rhombohedral perovskite AlBiO3, external pressure of 5 GPa / HSE06 / calculated band gap: 3.94 eV